Computed values

compound	functional	calculated energy band gap [eV]
δ′-Ti2N	PBEsol+DMFT	0.0